With ωB97X-D3(BJ), we obtain for an intermediate in the gas-phase protonolysis reaction W(OH)3Br2 + H2O → W(OH)4Br + HBr (doublet, whose only reacting bonds are the old H-O and the new W-O) a W-Br distance (bond that the reaction breaks) of 3.95 Å, a W-Br Mayer bond order (bond that the reaction breaks) of 0.07, a H-O distance (bond that the reaction breaks) of 1.04 Å, a H-O Mayer bond order (bond that the reaction breaks) of 0.76, a W-O distance (bond that the reaction forms) of 2.16 Å and a W-O Mayer bond order (bond that the reaction forms) of 0.47.